Calculated properties

At the DFT-PBEsol level, Ga_Zn in MgZnO2 (R-3m, No. 166) (1 out of 8) shows an energy of substitution of 0.88 eV.
According to r2SCAN+rVV10, Cu substituting for Pt (site 3 of 4) in Pt4GeSi3 (Pm) (1 in 16) (remark: doubtful: it includes the strain energy of another functional's geometry) has an energy of substitution of 1.32 eV.
At the rev-vdW-DF2 level, Br substituting for S (next to 3 Ge and 3 Sc) in Sc2Ge2S5 (P-3m1) (1 in 20) shows an energy of substitution of 1.15 eV.
According to DFT-PBE, Nb_Ta in Ti2TaAl5 (P4/mmm, No. 123) (1 out of 4) (remark: doubtful: it includes the strain energy of another functional's geometry) has an energy of substitution of -0.26 eV.
According to r2SCAN+SOC, Ge_Si in cubic strontium disilicide (1 out of 16) (remark: doubtful: it includes the strain energy of another functional's geometry) has an energy of substitution of -0.11 eV.
According to PBE+D3(BJ), In_Si in SiGe (R-3m, No. 166) (1 out of 14) (remark: doubtful: it includes the strain energy of another functional's geometry) has an energy of substitution of 1.14 eV.
According to PET-OMat-S (machine-learned potential), Sb substituting for S (site 2 of 3) in Sn2S3Se (Imm2) (1 in 12) has an energy of substitution of 1.51 eV.
According to DFT (LDA), Br_S in Cd3SeS2 (Imm2, No. 44) (1 out of 10) (remark: doubtful: it includes the strain energy of another functional's geometry) has an energy of substitution of 0.71 eV.
At the DFT-PBEsol level, Pd substituting for Cu in Cu (Fm-3m) (1 in 27) shows an energy of substitution of -0.44 eV.
At the MACE-MPA-0 (machine-learned potential) level, Al_Ge in GeSi2N4 (P21/m, No. 11) (1 out of 4) shows an energy of substitution of -1.74 eV.
At the AM05 level, Ge_Sb in cuprostibite (dicopper antimonide) (1 out of 8) (remark: doubtful: it includes the strain energy of another functional's geometry) shows an energy of substitution of 0.22 eV.
According to PBEsol+D3, As substituting for Se (next to 3 Ga) in In3GaTe2Se2 (P3m1) (1 in 8) (remark: doubtful: it includes the strain energy of another functional's geometry) has an energy of substitution of 0.92 eV.
At the DFT (r2SCAN) level, C_N (site 3 of 4) in Hf8N5 (P-4m2, No. 115) (1 out of 10) shows an energy of substitution of 1.59 eV.
According to PBE+D3(BJ), Ti_Zr in ZrMoS4 (P-6m2, No. 187) (1 out of 4) has an energy of substitution of 0.22 eV.
At the DFT-PBE level, P_N (next to 2 Nb and 4 Ti) in Ti2Nb2CN3 (I4/mmm, No. 139) (1 out of 12) (remark: doubtful: it includes the strain energy of another functional's geometry) shows an energy of substitution of 2.79 eV.
At the PET-OMat-S+D3(BJ) (machine-learned potential) level, In_Ge (site 6 of 8) in SiGe2N4 (P1, No. 1) (1 out of 8) shows an energy of substitution of 2.61 eV.